First-principles data

1. Hg$_{4}$ZnS$_{2}$Se$_{3}$ (#44): r2SCAN meta-GGA volume 26.6 Å³ per atom
2. PbSnSSe (#160), +0.8% uniaxial strain along [1-100]: CHGNet 0.3.0 (machine-learned potential) volume 27.4 Å³ per atom